First-principles data

RPBE predicts that Ta diffusion along the (10-11)[1-210] symmetric tilt grain boundary in hcp Ru (remark: the same calculation in r2SCAN missed its lab check) has a migration barrier of the pair of substitutional Ta and a vacancy on Ru sites (along [1-210]) of 1.78 eV and a migration barrier of the pair of substitutional Ta and a vacancy on Ru sites (along [10-1-2]) of 2.42 eV.